DFT results

When the (0 1 0) facet of orthorhombic Mn<sub>2</sub>HfWO<sub>8</sub> (Cmmm) (7.0-Å-thick slab) is calculated with DFT (PBEsol) (remark: not the ground state), the magnetic moment is 0.67 μB/atom.